Calculated properties

| Crystal | Space group | System | Theory | Result |
|---|---|---|---|---|
| Ag5Zn2Ga4 | P-1 | neutral Ag vacancy (site 3 of 3), 33-atom cell | PBEsol | density of states within about 0.4 eV of the Fermi energy 0.275 states/eV per atom |
| Ti2VSi2 | P4/mbm | (100) surface, 6.4 Å film | PBEsol | net spin moment 0.38 μ_B/atom |
| monoclinic lithium copper silver oxide (Li10CuAgO8) | C2/m | - | TASK | E_onset (α = 10 μm⁻¹) 2.330 eV; reflectance (589 nm) 18.13 %; index of refraction n for 589 nm light 2.438; k (589 nm) 0.303; index of refraction n for 193 nm light 1.481; k (193 nm) 0.026 |
| tetragonal Pt2Ag3 intermetallic | P42/m | - | SevenNet-0 (machine-learned potential) | average volume per atom 17.0 A^3/atom |